Relaxed structures from a DFT study of the reaction N2H4(g) → NH2* + NH2* (dissociative adsorption; NH2 goes to the Al adatom and NH2 to the N rest atom) at an adatom and the nearest rest atom (bare Al and bare N) on clean AlN(000-1)-2×2 with Al adatoms

They can include metastable forms and reference structures, such as a clean host or a free molecule. Learned potentials proposed many of the starting structures, and made any amorphous part.

A slab (Al51H22N53), relaxed in r2SCAN+rVV10 with the first 45 atoms held:
126
Lattice="10.7519 0 0 -5.3759 9.3114 0 0 0 27.5" pbc="T T F"
H 0.842 0.057 6
H 2.317 0.795 6
H 7.594 2.252 6
H 6.218 3.161 6
H 7.692 3.899 6
H 2.218 5.356 6
H 0.842 6.265 6
H 2.317 7.003 6
H -3.158 8.459 6
N 1.792 0 6.337
N 7.168 3.104 6.337
N 1.792 6.208 6.337
H 7.168 0 6.707
H -0.896 1.552 6.707
H 4.48 1.552 6.707
H 1.792 3.104 6.707
H -0.896 4.656 6.707
H 4.48 4.656 6.707
H -3.584 6.208 6.707
H -0.896 7.76 6.707
H 4.48 7.76 6.707
Al 1.792 0 8.287
Al 7.168 0 8.287
Al -0.896 1.552 8.287
Al 4.48 1.552 8.287
Al 1.792 3.104 8.287
Al 7.168 3.104 8.287
Al -0.896 4.656 8.287
Al 4.48 4.656 8.287
Al -3.584 6.208 8.287
Al 1.792 6.208 8.287
Al -0.896 7.76 8.287
Al 4.48 7.76 8.287
N 3.584 0 8.875
N 8.96 0 8.875
N 0.896 1.552 8.875
N 6.272 1.552 8.875
N -1.792 3.104 8.875
N 3.584 3.104 8.875
N 0.896 4.656 8.875
N 6.272 4.656 8.875
N -1.792 6.208 8.875
N 3.584 6.208 8.875
N -4.48 7.76 8.875
N 0.896 7.76 8.875
Al 8.96 0.002 10.755
Al 0.897 1.55 10.752
Al 6.274 1.553 10.766
Al 3.583 3.104 10.757
Al 8.958 3.102 10.767
Al 0.898 4.656 10.766
Al 6.273 4.654 10.751
Al -1.793 6.208 10.757
Al 3.581 6.205 10.765
Al -4.476 7.762 10.764
Al 0.897 7.758 10.751
Al -1.795 9.31 10.767
N 4.482 7.76 11.349
N 1.785 0.01 11.389
N 4.481 1.55 11.356
N -0.883 1.552 11.385
N 1.784 3.092 11.381
N 7.163 3.114 11.384
N -0.896 4.655 11.356
N 4.494 4.656 11.378
N 1.785 6.218 11.382
N 7.16 6.199 11.382
N -0.884 7.76 11.381
N 1.786 9.301 11.381
Al 4.477 1.554 13.227
Al -0.892 4.655 13.229
Al 4.479 7.759 13.215
Al 1.781 0.015 13.277
Al -0.877 1.551 13.272
Al 1.785 3.091 13.269
Al 7.163 3.117 13.27
Al 4.496 4.653 13.264
Al 1.782 6.22 13.268
Al 7.159 6.194 13.268
Al -0.881 7.761 13.268
Al 1.784 9.297 13.268
N 6.277 1.551 13.819
N 3.581 3.108 13.816
N 8.96 3.098 13.82
N 0.901 4.655 13.818
N -1.796 6.212 13.82
N 3.585 6.207 13.802
N 6.27 7.759 13.827
N -1.796 9.308 13.819
N 3.584 9.31 13.823
N 0.897 1.553 14.028
N 6.276 4.655 14.012
N 0.894 7.762 14.015
Al 3.639 0.103 15.674
Al 6.155 1.551 15.673
Al 3.632 3.028 15.681
Al -1.728 3.203 15.674
Al 0.809 4.66 15.682
Al -1.733 6.106 15.675
Al 3.626 6.279 15.652
Al 6.148 7.757 15.682
Al 3.641 9.207 15.678
Al 0.907 1.572 16.016
Al 6.257 4.649 15.988
Al 0.903 7.743 15.995
N 4.475 1.561 16.249
N -0.884 4.656 16.25
N 4.463 7.739 16.278
N 7.229 0.103 16.433
N 9.735 1.548 16.432
N 7.231 2.998 16.425
N 4.363 4.659 16.418
N 1.859 6.107 16.418
N -3.529 6.311 16.438
N -1.019 7.76 16.427
N -3.528 9.204 16.432
N 1.861 3.221 16.452
Al 8.063 1.554 17.234
Al -2.686 7.761 17.235
Al 2.697 4.67 17.314
H 3.721 6.995 18.386
H 4.826 5.904 18.629
N 4.04 6.341 19.117
N 3.025 5.263 19.16
H 2.201 5.676 19.591
H 3.373 4.58 19.828

A slab (Al51H22N53), relaxed in r2SCAN+rVV10 with the first 45 atoms held:
126
Lattice="10.7519 0 0 -5.3759 9.3114 0 0 0 27.5" pbc="T T F"
H 0.842 0.057 6
H 2.317 0.795 6
H 7.594 2.252 6
H 6.218 3.161 6
H 7.692 3.899 6
H 2.218 5.356 6
H 0.842 6.265 6
H 2.317 7.003 6
H -3.158 8.459 6
N 1.792 0 6.337
N 7.168 3.104 6.337
N 1.792 6.208 6.337
H 7.168 0 6.707
H -0.896 1.552 6.707
H 4.48 1.552 6.707
H 1.792 3.104 6.707
H -0.896 4.656 6.707
H 4.48 4.656 6.707
H -3.584 6.208 6.707
H -0.896 7.76 6.707
H 4.48 7.76 6.707
Al 1.792 0 8.287
Al 7.168 0 8.287
Al -0.896 1.552 8.287
Al 4.48 1.552 8.287
Al 1.792 3.104 8.287
Al 7.168 3.104 8.287
Al -0.896 4.656 8.287
Al 4.48 4.656 8.287
Al -3.584 6.208 8.287
Al 1.792 6.208 8.287
Al -0.896 7.76 8.287
Al 4.48 7.76 8.287
N 3.584 0 8.875
N 8.96 0 8.875
N 0.896 1.552 8.875
N 6.272 1.552 8.875
N -1.792 3.104 8.875
N 3.584 3.104 8.875
N 0.896 4.656 8.875
N 6.272 4.656 8.875
N -1.792 6.208 8.875
N 3.584 6.208 8.875
N -4.48 7.76 8.875
N 0.896 7.76 8.875
Al 8.959 0 10.757
Al 0.897 1.55 10.751
Al 6.275 1.552 10.764
Al 3.583 3.105 10.756
Al 8.957 3.103 10.766
Al 0.898 4.658 10.766
Al 6.273 4.654 10.751
Al -1.792 6.209 10.758
Al 3.581 6.207 10.766
Al -4.478 7.761 10.766
Al 0.897 7.758 10.752
Al -1.794 9.309 10.764
N 4.482 1.549 11.349
N 1.788 0.01 11.386
N -0.884 1.552 11.38
N 1.784 3.093 11.378
N 7.161 3.113 11.385
N -0.896 4.655 11.356
N 4.493 4.657 11.379
N 1.786 6.219 11.385
N 7.161 6.198 11.381
N -0.883 7.761 11.385
N 4.481 7.759 11.356
N 1.784 9.301 11.385
Al 4.48 1.553 13.215
Al -0.892 4.656 13.227
Al 4.478 7.756 13.228
Al 1.785 0.014 13.271
Al -0.882 1.55 13.266
Al 1.782 3.091 13.264
Al 7.16 3.118 13.271
Al 4.496 4.658 13.265
Al 1.785 6.22 13.272
Al 7.162 6.194 13.267
Al -0.877 7.761 13.273
Al 1.781 9.296 13.272
N 3.585 0.002 13.828
N 8.956 0.003 13.819
N 6.271 1.552 13.825
N 3.584 3.103 13.801
N 8.957 3.099 13.819
N 0.901 4.656 13.817
N -1.793 6.213 13.819
N 3.582 6.203 13.818
N -4.474 7.76 13.821
N 0.893 1.549 14.012
N 6.275 4.656 14.015
N 0.897 7.758 14.028
Al 3.645 0.108 15.683
Al 6.153 1.555 15.679
Al 3.626 3.032 15.651
Al -1.733 3.206 15.673
Al 0.807 4.652 15.68
Al -1.73 6.108 15.673
Al 3.632 6.28 15.681
Al 6.155 7.759 15.675
Al 3.639 9.206 15.673
Al 0.898 1.568 15.987
Al 6.254 4.657 15.996
Al 0.908 7.739 16.017
N -0.885 4.656 16.25
N 4.47 1.577 16.28
N 4.474 7.749 16.25
N 7.225 0.106 16.433
N 9.734 1.55 16.425
N 7.227 2.999 16.433
N 1.853 3.204 16.417
N 4.359 4.648 16.419
N -3.522 6.314 16.428
N -1.016 7.764 16.434
N -3.522 9.212 16.438
N 1.86 6.089 16.451
Al 8.067 1.551 17.234
Al -2.687 7.757 17.236
Al 2.696 4.641 17.313
H 4.162 2.565 18.395
H 2.654 2.189 18.637
N 3.435 2.635 19.123
N 3.04 4.063 19.159
H 3.824 4.556 19.58
H 2.28 4.125 19.832

A slab (Al51H22N53), relaxed in r2SCAN+rVV10 with the first 45 atoms held:
126
Lattice="10.7519 0 0 -5.3759 9.3114 0 0 0 27.5" pbc="T T F"
H 0.842 0.057 6
H 2.317 0.795 6
H 7.594 2.252 6
H 6.218 3.161 6
H 7.692 3.899 6
H 2.218 5.356 6
H 0.842 6.265 6
H 2.317 7.003 6
H -3.158 8.459 6
N 1.792 0 6.337
N 7.168 3.104 6.337
N 1.792 6.208 6.337
H 7.168 0 6.707
H -0.896 1.552 6.707
H 4.48 1.552 6.707
H 1.792 3.104 6.707
H -0.896 4.656 6.707
H 4.48 4.656 6.707
H -3.584 6.208 6.707
H -0.896 7.76 6.707
H 4.48 7.76 6.707
Al 1.792 0 8.287
Al 7.168 0 8.287
Al -0.896 1.552 8.287
Al 4.48 1.552 8.287
Al 1.792 3.104 8.287
Al 7.168 3.104 8.287
Al -0.896 4.656 8.287
Al 4.48 4.656 8.287
Al -3.584 6.208 8.287
Al 1.792 6.208 8.287
Al -0.896 7.76 8.287
Al 4.48 7.76 8.287
N 3.584 0 8.875
N 8.96 0 8.875
N 0.896 1.552 8.875
N 6.272 1.552 8.875
N -1.792 3.104 8.875
N 3.584 3.104 8.875
N 0.896 4.656 8.875
N 6.272 4.656 8.875
N -1.792 6.208 8.875
N 3.584 6.208 8.875
N -4.48 7.76 8.875
N 0.896 7.76 8.875
Al 8.959 0.001 10.756
Al 0.897 1.55 10.751
Al 6.275 1.554 10.767
Al 3.584 3.105 10.757
Al 8.956 3.102 10.764
Al 0.899 4.657 10.765
Al 6.273 4.654 10.752
Al -1.793 6.209 10.756
Al 3.582 6.206 10.766
Al -4.477 7.76 10.766
Al 0.897 7.758 10.751
Al -1.794 9.31 10.766
N 1.786 0.01 11.383
N 4.481 1.55 11.355
N -0.885 1.554 11.381
N 1.785 3.093 11.379
N 7.163 3.115 11.389
N -0.897 4.654 11.351
N 4.494 4.657 11.38
N 1.786 6.219 11.383
N 7.162 6.196 11.385
N -0.884 7.759 11.382
N 4.481 7.759 11.355
N 1.785 9.301 11.381
Al 4.479 1.555 13.226
Al -0.894 4.655 13.219
Al 4.479 7.757 13.226
Al 1.784 0.011 13.268
Al -0.882 1.553 13.266
Al 1.786 3.09 13.264
Al 7.16 3.121 13.276
Al 4.495 4.656 13.267
Al 1.786 6.222 13.27
Al 7.161 6.191 13.273
Al -0.88 7.759 13.269
Al 1.783 9.298 13.267
N 8.958 0.004 13.817
N 6.277 1.553 13.819
N -1.791 3.104 13.827
N 3.583 3.109 13.815
N 0.897 4.655 13.808
N -1.791 6.207 13.826
N 3.583 6.204 13.816
N -4.475 7.758 13.82
N -1.795 9.307 13.818
N 0.894 1.548 14.01
N 6.271 4.656 14.028
N 0.894 7.762 14.016
Al 3.643 0.103 15.672
Al 6.154 1.555 15.673
Al 3.628 3.025 15.677
Al -1.729 3.208 15.682
Al 0.809 4.654 15.662
Al -1.727 6.104 15.682
Al 3.627 6.288 15.678
Al 6.155 7.756 15.674
Al 3.641 9.209 15.672
Al 0.904 1.564 15.98
Al 6.251 4.656 16.017
Al 0.907 7.746 15.997
N 4.474 1.562 16.249
N 4.475 7.751 16.25
N -0.872 4.656 16.279
N 7.228 0.106 16.426
N 9.737 1.552 16.432
N 7.232 3.001 16.432
N 1.854 3.203 16.419
N 4.346 4.657 16.45
N 1.852 6.102 16.418
N -3.52 6.312 16.434
N -1.016 7.76 16.432
N -3.524 9.209 16.43
Al 8.061 1.549 17.232
Al -2.688 7.763 17.233
Al 2.676 4.663 17.305
H 1.921 2.565 18.748
H 0.907 4.799 18.844
N 1.859 4.504 19.095
N 1.904 3.144 19.592
H 2.198 5.122 19.825
H 1.021 2.951 20.055
